Computed values

We ran GGA-PBEsol on BaCa₆ (R-3, rhombohedral) and found that its N(E) within ~0.2 eV of EF is 1.416 states/eV per atom. When Ti₂BiSb₃ (Fmm2, orthorhombic) (+1% (001) biaxial strain) is calculated with r²SCAN, the N(E) within ~0.2 eV of EF is 0.303 states/eV per atom, the strain energy per atom is 2.164 meV atom⁻¹ and the mean in-plane stress (negative in compression) is 1.653 GPa. We ran HSE on V₃Nb₇ (C2/m, monoclinic) and found that its N(E) within ~0.2 eV of EF is 1.071 states/eV per atom. When Sr₂CdGeN (P2₁/m, monoclinic) is calculated with r²SCAN, the N(E) within ~0.2 eV of EF is 0.451 states/eV per atom, the G_Hill is 27.70 GPa, the Young's modulus (Voigt–Reuss–Hill average) is 69.73 GPa, the Poisson's ratio (Hill) is 0.259, the isotropic aggregate VP is 4.136 km s⁻¹ and the transverse elastic wave velocity in the polycrystal is 2.360 km s⁻¹. When Si₂C₃ (Imm2, orthorhombic) (at a pressure of 2 GPa) is calculated with SCAN, the N(E) within ~0.2 eV of EF is 0.130 states/eV per atom. When TiSnS2Se2 (C2/m) (+1.6% biaxial strain in the (100) plane) is calculated with DFT-LDA, the N(E) within ~0.2 eV of EF is 0.271 states/eV per atom. When Ti₃SiB (Cmcm, orthorhombic) is calculated with GGA-PBEsol (remark: doubtful: it relaxed to a cell whose proportions differ from the given one's by over 8%), the N(E) within ~0.2 eV of EF is 0.677 states/eV per atom. When In₂AlAs₃ (I4/mmm, tetragonal) (cell parameters taken from In₂GaAs₃) is calculated with DFT-LDA, the N(E) within ~0.2 eV of EF is 0.523 states/eV per atom. When Hf₄RuN₄ (I4/m, tetragonal) is calculated with r²SCAN, the N(E) within ~0.2 eV of EF is 0.445 states/eV per atom. We ran r²SCAN on BaCuAg₂In (I4mm, tetragonal) (uniaxial strain ∥ [001]: -1.5%) and found that its N(E) within ~0.2 eV of EF is 0.414 states/eV per atom, its strain energy per atom is 0.670 meV atom⁻¹ and its σ (uniaxial, tension positive) is -0.643 GPa. We ran rSCAN on NbRhCu₄ (F-43m, cubic) and found that its N(E) within ~0.2 eV of EF is 0.285 states/eV per atom. When ZrV₂C (Cmcm, orthorhombic) (+2.4% (010) biaxial strain) is calculated with r²SCAN, the N(E) within ~0.2 eV of EF is 0.720 states/eV per atom and the mean in-plane stress (negative in compression) is 9.398 GPa. When CoAg₄Cu₃ (P3m1, trigonal) (-1.5% (10-10) biaxial strain) is calculated with DFT-LDA, the N(E) within ~0.2 eV of EF is 0.552 states/eV per atom, the spin polarisation in the vicinity of the Fermi level is -47.38 % and the largest local magnetic moment (spin contribution) is 1.711 μ_B. We ran revTPSS on NiMo (Pm-3m, cubic) and found that its N(E) within ~0.2 eV of EF is 1.529 states/eV per atom and its mean Fermi velocity ⟨vF⟩ is 3.370 10⁵ m/s. When TaW₇ (I4/mmm, tetragonal) is calculated with DFT-LDA, the N(E) within ~0.2 eV of EF is 0.388 states/eV per atom. When Ti₂RhAl₂ (R3m, rhombohedral) is calculated with r²SCAN-L, the N(E) within ~0.2 eV of EF is 0.867 states/eV per atom. When Al5As2Sb3 (R-3m) (+2% uniaxial strain along [0001], other dimensions held) is calculated with r²SCAN, the N(E) within ~0.2 eV of EF is 0.359 states/eV per atom, the strain energy per atom is 3.379 meV atom⁻¹ and the σ (uniaxial, tension positive) is 2.420 GPa. When Au₃AgSn₄ (R3, rhombohedral) is calculated with GGA-PBEsol, the N(E) within ~0.2 eV of EF is 0.441 states/eV per atom. We ran DFT-LDA on Sc₂Cu₂Sn (P4/mbm, tetragonal) (remark: doubtful) and found that its N(E) within ~0.2 eV of EF is 0.471 states/eV per atom. When PbAl₂SnO₆ (P4/mmm, tetragonal) (cell parameters taken from BaAl₂SnO₆) is calculated with AM05, the N(E) within ~0.2 eV of EF is 0.270 states/eV per atom. When EuMg2La (Fm-3m) is calculated with HSE12, the N(E) within ~0.2 eV of EF is 0.598 states/eV per atom, the spin polarisation in the vicinity of the Fermi level is 7.97 % and the largest local magnetic moment (spin contribution) is 6.772 μ_B. We ran HSE03 on Ba₂Au₂Zn (C2/m, monoclinic) (-1.6% (001) biaxial strain) and found that its N(E) within ~0.2 eV of EF is 0.610 states/eV per atom. When TaNbPtS₆ (Cm, monoclinic) is calculated with rev-vdW-DF2, the N(E) within ~0.2 eV of EF is 0.440 states/eV per atom. We ran HSE on B11 TiAg and found that its N(E) within ~0.2 eV of EF is 0.284 states/eV per atom. We ran mBEEF on Ni3Pd2Cu (P-3m1) (at 3 GPa) and found that its N(E) within ~0.2 eV of EF is 0.477 states/eV per atom, its spin polarisation in the vicinity of the Fermi level is -38.65 % and its largest local magnetic moment (spin contribution) is 1.092 μ_B. We ran GGA-PBEsol on VAu₃ (Pm-3m, cubic) (cell parameters taken from VRh₃) and found that its N(E) within ~0.2 eV of EF is 0.845 states/eV per atom, its mean Fermi velocity ⟨vF⟩ is 2.515 10⁵ m/s, its spin polarisation in the vicinity of the Fermi level is 20.74 % and its largest local magnetic moment (spin contribution) is 2.416 μ_B. When W₈Co (I4/mmm, tetragonal) is calculated with GGA-PBEsol (remark: doubtful: two programs disagree under PBEsol), the N(E) within ~0.2 eV of EF is 0.852 states/eV per atom and the largest local magnetic moment (spin contribution) is 1.363 μ_B. When Nb₃Ru (Pm-3n, cubic) (uniaxial strain ∥ [111]: +1%) is calculated with SG4, the N(E) within ~0.2 eV of EF is 0.718 states/eV per atom. When Hf₂Ti₂In (Pmmm, orthorhombic) (-1% (001) biaxial strain) is calculated with r²SCAN, the N(E) within ~0.2 eV of EF is 1.065 states/eV per atom and the mean in-plane stress (negative in compression) is -1.745 GPa. We ran OFR2 on VMnPd₆ (P4/mmm, tetragonal) (at a pressure of 10 GPa) and found that its N(E) within ~0.2 eV of EF is 0.551 states/eV per atom, its spin polarisation in the vicinity of the Fermi level is 8.87 % and its largest local magnetic moment (spin contribution) is 3.967 μ_B. We ran r²SCAN on Ca2NiAu3Ga4 (P-4m2) and found that its N(E) within ~0.2 eV of EF is 0.426 states/eV per atom. When Ni₂AgCu₅ (C2/m, monoclinic) ((010) biaxial strain, ε∥ = +2%, ε⊥ = 0) is calculated with r²SCAN, the N(E) within ~0.2 eV of EF is 0.487 states/eV per atom, the spin polarisation in the vicinity of the Fermi level is -27.68 % and the largest local magnetic moment (spin contribution) is 0.475 μ_B.